Calculated properties

## Si dangling bond bonded to two O atoms and one Si atom near the interface between SiO2 and Si(111), 1.4 Å into the amorphous SiO2 from interface 1, total charge 0, reaction: Si-H + H2O → Si-OH + H2
HISS results
remark: one path at one site in one model; not checked against measurements
initial-state energy E_IS referenced to the isolated neutral passivated dangling bond and H2O(g): 0.01 eV
energy of the activated complex (ref. charge-neutral passivated site alone and free H2O): 1.78 eV
energy of the final configuration relative to an isolated uncharged passivated centre and one H2O molecule in vacuum: -0.52 eV